Within r²SCAN+rVV10, GaAlAsP (Pmm2) is found to have a net moment of 0.00 μB per atom.
Within r²SCAN+U, BiTi₇Si₈O₂₈ (No. 5) is found to have an energy of formation of -3.04 eV per atom.
Within PBEsol, the (101) surface of Sr16MoSi7O32 (P1) is found to have a surface energy of 0.82 J/m².
Within r²SCAN, the (-111) surface of Ca7TiIr16O48 (C2/m) is found to have a surface energy of 0.96 J/m².
Within r²SCAN, ZrMo2O8 (Pmn21) is found to have a net moment of 0.00 μB per atom.
Within r²SCAN, NaMgP (No. 129) is found to have a bulk modulus of 41 GPa.
Within r²SCAN+rVV10, the KNa₃Ga₄Se₆ (1 1 1̄) surface (No. 12) is found to have a surface energy of 0.55 J/m².
the epsilon1-Cu₃Ge (0 0 1) surface was studied in RPBE, where its adsorption energy of H by RPBE equals -0.09 eV, its adsorption energy of S by RPBE equals -0.70 eV and its adsorption energy of H less that of S by RPBE equals 0.62 eV.
Within r²SCAN, Mg2InAsN4 (Pmn21) is found to have a mean electron mass of 0.23 electron masses.
Within r²SCAN+rVV10, ordered Hg₀.₂₅Cd₀.₇₅Te (No. 121) is found to have a bulk modulus of 43 GPa.
Within PBEsol, the ZrIrSn (101̄1) surface (No. 189) is found to have a surface energy of 1.59 J/m².
Y₁₆NiRu₁₅O₄₈ (No. 2) was studied in r²SCAN, where its density equals 6.85 g/cm³, its energy above competing phases equals 70 meV/atom and its cohesive energy equals 6.22 eV/atom.
The P(Se) defect in ordered Mg₀.₈Zn₀.₂Se (No. 160) was studied in the study of a defect (r²SCAN+rVV10, against HSE06's band edges), where its defect's formation energy in mid-gap, under the growth that favours it equals 1.48 eV.
Within PBEsol, the ScZr₂Sb (1 1 2) surface (No. 131) is found to have a work function of 3.49 eV.
Within r²SCAN, the (221) surface of HoGa (Pm-3m) is found to have a surface energy of 1.21 J/m².
the MgAl₂Te₄ (1 0 1) surface (No. 82) was studied in r²SCAN+rVV10, where its surface energy equals 0.58 J/m².